DFT results

Calculations on As1 Ir1 La2 [I4$_1$/amd, tetragonal] with r²SCAN+rVV10 yield a net magnetic moment of 0.00 μB per atom.

With r²SCAN+rVV10, we obtain for K3NbWO7 [Cmc21] a net magnetic moment of 0.00 μB per atom.

With r2SCAN, we obtain for SrC4O4 [P4/m] a net magnetic moment of 0.00 μB per atom.

With r2SCAN, we obtain for Ca2 Mg1 Tl3 [P4/mmm, tetragonal] a net magnetic moment of 0.00 μB per atom.

Calculations on platinum cobaltate [P6$_3$/mmc, hexagonal] with r2SCAN yield a net magnetic moment of 0.00 μB per atom.

Calculations on Ge1 S4 Si1 [I$\bar{4}$, tetragonal] with r²SCAN+D4 yield a net magnetic moment of 0.00 μB per atom.

Calculations on As1 Te1 Th1 [P4/nmm, tetragonal] with r2SCAN yield a net magnetic moment of 0.00 μB per atom.

Calculations on Ca3SiO [R-3m] with HSE06 yield a net magnetic moment of 0.00 μB per atom.

Calculations on As2 Pd1 Sr1 [Cmcm, orthorhombic] with r²SCAN+rVV10 yield a net magnetic moment of 0.00 μB per atom.

Calculations on B2 Ru2 Sr1 [I4/mmm, tetragonal] with r2SCAN yield a net magnetic moment of 0.00 μB per atom.

With HSE06+D3, we obtain for Cl8 Pd1 Zr1 [P2, monoclinic] a net magnetic moment of 0.00 μB per atom.

Calculations on N4 Ta3 [Amm2, orthorhombic] with r2SCAN yield a net magnetic moment of 0.00 μB per atom.

Calculations on Cu3Se2 [P-421m] with r2SCAN (remark: the magnetic order is undecided) yield a net magnetic moment of 0.11 μB per atom.

With r2SCAN, we obtain for YThCu4 [Imm2] a net magnetic moment of 0.00 μB per atom.

Calculations on KNO3 [C2/m] with r2SCAN yield a net magnetic moment of 0.00 μB per atom.

Calculations on RbNbPdAs2 [I-4m2] with r2SCAN yield a net magnetic moment of 0.00 μB per atom.